With r2SCAN+U, we obtain for Mg15Ni14O32 (space group R32) a K_0 of 170 GPa.

Calculations on Nb3O7F(110) surface (space group Pmmn) with DFT (r2SCAN) yield a specific surface energy of 0.72 J/m².

With strained cells' levels (r2SCAN, without spin-orbit coupling), we obtain for GeSiTe3 (space group C2) (temperature: 600, bands: hse06, carriers: electrons, doping: 19) a conduction-band deformation potential of 1.1 eV.

With DFT (PBEsol), we obtain for LiTiVN3 (space group Imm2) a magnetization M of 0.00 μB/atom.

With DFT (r2SCAN), we obtain for beta-GaS (carriers: electrons, per-atom: 0.05) a r2SCAN-calculated critical temperature for superconductivity at an electron doping level of 0.05 per atom of 4.5 K, a superconducting critical temperature T_c at an electron doping of 0.05 per atom (anisotropic theory, r2SCAN) of 4.6 K, an EPC constant λ at an n-type doping level of 0.05 electrons/atom (r2SCAN) of 0.65 and an α²F-weighted log-average phonon energy from r2SCAN with 0.05 excess electrons per atom of 15.4 meV.

Calculations on Rh2GeSiTe2 (space group P21) with HSEsol yield an atomic volume of 18.8 Å³ per atom.

With DFT (r2SCAN), we obtain for LiSc7B8O4 (space group P-3m1) (spin-orbit: if heavy) a minimum over directions of the phonon-limited resistivity ρ at 300 K (r2SCAN, with SOC correction if any) of 32.75 μΩ-cm, a ρ_max/ρ_min over directions (r2SCAN, SOC-corrected where applicable) of 12.87, a r2SCAN Ziman electron-phonon resistivity at 77 K, SOC-corrected where applicable of 1.60 μΩ-cm, a temperature coefficient of resistivity (TCR) due to electron-phonon scattering at 300 K of 0.505 % per K, a Drude momentum relaxation time of electrons at 300 K in r2SCAN, with any spin-orbit coupling correction included of 14.4 fs and an unscreened plasma frequency (r2SCAN, spin-orbit corrected where applicable) of 2.68 eV.

With r2SCAN+rVV10, we obtain for HfGeSe3 (space group R3m) a formation energy from the elements of -0.99 eV/atom.